When the reaction [CH3O3S]* + HfCp(NMe2)3 → NMe2* + [CH3O3S]Hf(C5H5)(NMe2)2 (HfCp(NMe2)3 = (cyclopentadienyl)tris(dimethylamido)hafnium) at a full inhibitor layer of methanesulfonic acid (bound by MeSO3H + NH2* → CH3SO3* + NH3; 3.4 per nm²) on a-Si₃N₄ surface bearing 4.3 NH₂ groups and 4.3 NH groups per nm² (1.16 nm² cell, gas at 10 Pa) is calculated with transition-state theory on ωB97M-V//r2SCAN+rVV10 (remark: not checked against measurements; from a constrained structure, not a true saddle; its edge-sharing tetrahedra may be unusually reactive; one patch of a glass that a learned potential made; the slab has a lower form; with estimated vibrations), the log10 of the rate constant of the reaction from the adsorbed state in s⁻¹ (250 °C) is -27.1. We ran transition-state theory on rev-vdW-DF2//r2SCAN+rVV10 on the reaction HfCl4 → HfCl3* + Cl* at a full inhibitor layer of butylphosphonic acid (bound by BuPO3H2 + OH* → PC4H10O3* + H2O; 3.3 per nm²) on amorphous HfO2 with 6.7 OH per nm² (1.19 nm² cell, gas at 10 Pa) (remark: not checked against measurements; a lower path may exist; from a constrained structure, not a true saddle; one patch of a glass that a learned potential made; the top may be a constrained point on the way into the layer; with estimated vibrations) and found that its log10 of the rate constant of the reaction from the adsorbed state in s⁻¹ (250 °C) is 5.0. When the reaction MoCl5 → MoCl4* + Cl* at a full inhibitor layer of pivalic acid (bound by tBuCOOH + OH* → C5H9O2* + H2O; 3.6 per nm²) on OH-terminated amorphous Al₂O₃ (7.2 OH nm⁻²) (1.11 nm² cell, gas at 10 Pa) is calculated with transition-state theory on optB88-vdW//r2SCAN+rVV10 (remark: not checked against measurements; from a constrained structure, not a true saddle; one patch of a glass that a learned potential made; the slab has a lower form; with estimated vibrations), the log10 of the rate constant of the reaction from the adsorbed state in s⁻¹ (400 °C) is -17.2. When the reaction [C5H6O2]H* + HfCl4 → [C5H6O2]HfCl3* + HCl at a full inhibitor layer of acetylacetone (enol) (bound by Hacac → C5H7O2* + ½ H2; 2.5 per nm²) on clean Ru(0001) surface (1.57 nm² cell, gas at 10 Pa) is calculated with transition-state theory on rev-vdW-DF2//r2SCAN+rVV10 (remark: not checked against measurements; with estimated vibrations), the log10 of the rate constant of the reaction from the adsorbed state in s⁻¹ (250 °C) is 0.7. We ran transition-state theory on HSE06-D3(BJ)//r2SCAN+rVV10 on the reaction [C2H3O2]* + Ru(tmm)(CO)3 → [C2H3O2]Ru(tmm)(CO)2* + CO (Ru(tmm)(CO)3 = tricarbonyl(trimethylenemethane)ruthenium) at a full inhibitor layer of acetic acid (bound by AcOH + OH* → C2H3O2* + H2O; 4.1 per nm²), less one molecule per cell, on amorphous MoO₃ surface bearing 4.1 OH groups per square nanometer, a model of the native oxide on Mo metal (1.46 nm² cell, gas at 10 Pa) (remark: not checked against measurements; a structure isn't fully relaxed; an unconfirmed saddle; one patch of a glass that a learned potential made; the reference layer relaxed to a lower form; with estimated vibrations) and found that its log10 of the rate constant of the reaction from the adsorbed state in s⁻¹ (250 °C) is -4.4. When the reaction [C2H3O2]* + Mo(NtBu)2(NMe2)2 → NMe2* + [C2H3O2]Mo(NtBu)2(NMe2) (Mo(NtBu)2(NMe2)2 = bis(tert-butylimido)bis(dimethylamido)molybdenum) at a full inhibitor layer of acetic acid (bound by AcOH + OH* → C2H3O2* + H2O; 3.4 per nm²), less one molecule per cell, on OH-terminated amorphous SiO₂ (4.1 OH nm⁻²) (1.45 nm² cell, gas at 10 Pa) is calculated with transition-state theory on optB88-vdW//r2SCAN+rVV10 (remark: not checked against measurements; an unconfirmed saddle; one patch of a glass that a learned potential made; the slab has a lower form; with estimated vibrations), the log10 of the rate constant of the reaction from the adsorbed state in s⁻¹ (250 °C) is 3.4. We ran transition-state theory on rev-vdW-DF2//r2SCAN+rVV10 on the reaction MoOF4 → MoOF3* + F* (opening one of the surface's Si-Si bonds) on Si(100) (2×1) reconstructed surface with every dimer atom capped by one H (1.18 nm² cell, gas at 10 Pa) (remark: this method missed its lab check on sticking probabilities; a lower path may exist; a spin crossing wasn't calculated; a structure isn't fully relaxed; an electron probably moves on adsorption; with estimated vibrations) and found that its log10 of the rate constant of the reaction from the adsorbed state in s⁻¹ (250 °C) is 0.8. When the reaction MoCl5 → MoCl4* + Cl* at a full inhibitor layer of butylamine (bound by BuNH2 → C4H10N* + ½ H2; 6.1 per nm²) on clean W(110) surface (1.48 nm² cell, gas at 10 Pa) is calculated with transition-state theory on optB88-vdW//r2SCAN+rVV10 (remark: not checked against measurements; each molecule is taken to wait as the bound ion; from a constrained structure, not a true saddle; the adsorbed precursor is ionized, so this holds only at about one per cell; the top may be a constrained point on the way into the layer; with estimated vibrations), the log10 of the rate constant of the reaction from the adsorbed state in s⁻¹ (400 °C) is -12.0.